When the Σ3 (111)[1-10] symmetric tilt grain boundary in L12 Al3Sc is calculated with LAK + Landauer transport (remark: the same calculation in r2SCAN missed its lab check on pure metals' clean boundaries), the RA is 0.706 fΩ m², the mean electron reflectance is 27.8 % and the G/A (Landauer) is 0.3935 ×10¹⁵ S/m². We ran scalar-relativistic r2SCAN on the hafnium–osmium neutral-atom pair in isolation (lowest electronic state found, interaction energy divided by the bare nuclear Coulomb repulsion) (remark: not checked against measurements; lacks spin-orbit coupling, which matters here) and found that its screening function Φ(R = 1.1 Å) is 0.00217, its screening function Φ(R = 1.2 Å) is 0.00140, its screening function Φ(R = 1.3 Å) is 0.000869, its screening function Φ(R = 1.4 Å) is 0.000511, its screening function Φ(R = 1.5 Å) is 0.000268 and its screening function Φ(R = 1.6 Å) is 0.000106. We ran PBEsol ΔSCF on r2SCAN+rVV10 geometries on a surface Si atom (bonded to 3 Si, and to O of the adsorbate; level with the adsorbate-free surface's top heavy atom) beside reacted acetic acid (turned into C2H5O2 (with H from the slab, on Si)) on (110) face of silicon whose topmost atoms each carry a single hydrogen atom (at a coverage of 0.80/nm²) (remark: other products may be lower) and found that its EB(Si 2p3/2) (adsorbate-free surface E_vac = 0, calibrated to one experimental line) is 104.74 eV and its ΔBE(Si 2p3/2) vs. the substrate peak is 0.72 eV. When the aqueous-phase reaction of [Cu(H2O)4]⁺ with NCS⁻ giving [Cu(NCS)(H2O)3] + H2O (ligand, in any protonation state: thiocyanate) is calculated with r2SCAN-D4/SMD//B3LYP-D4 with no outer waters (remark: the same calculation in ωB97M-V/SMD missed its lab check; the method's mean absolute error on like measurements is 8.8 log units), the decadic logarithm of the complexation constant at 25 °C is 12.3.